When LuCuIn3 in I4mm, tetragonal is calculated with PET-MAD-S 1.6 (machine-learned potential) (remark: without LO-TO splitting), the highest phonon wavenumber at q = 0 (without LO–TO splitting) is 259 cm⁻¹. When calcite-type zinc carbonate (-3% biaxial (11-20) strain at constant perpendicular cell length) is calculated with r2SCAN, the energy relative to the unstrained structure is 17.40 meV/atom and the mean biaxial stress (tension positive) is -10.76 GPa.